At the hybrid DFT (HSE06) level, a Ga dangling bond (backed by two As and one O) with added OH near the interface of Al2O3 on Ga-terminated GaAs(001) (in the GaAs layer, 0.5 Å from its lower cation-terminated (001) boundary with Al<sub>2</sub>O<sub>3</sub> (interface 2)) (remark: one site in one model; the site was built around H, so may be tight; a lower structure may be missing; not checked against measurements) shows a passivation ΔE referenced to molecular O<sub>2</sub> and H<sub>2</sub>, midgap Fermi level of GaAs, negative if exothermic of -3.54 eV and a ΔE<sub>pass</sub> for H<sub>2</sub>O → 1/2 H<sub>2</sub> passivation (exothermic < 0), E<sub>F</sub> at midgap of GaAs of -0.93 eV.

According to r2SCAN on HSE06 geometries, a substitutional Os impurity at the Sn site in cassiterite (SnO<sub>2</sub>) (charge +1, spin 3/2, about D2h symmetry, nucleus: Sn with 6 O at 2.05 to 2.11 Å, 3.21 Å from the atom with the most spin, mean of 2 alike) (remark: the isotropic part lacks core polarization) has a Fermi contact term of the ¹¹⁹Sn hyperfine interaction of -254 MHz and a ¹¹⁹Sn dipolar hyperfine coupling T (A∥ = a<sub>iso</sub> + 2T) of -6.28 MHz.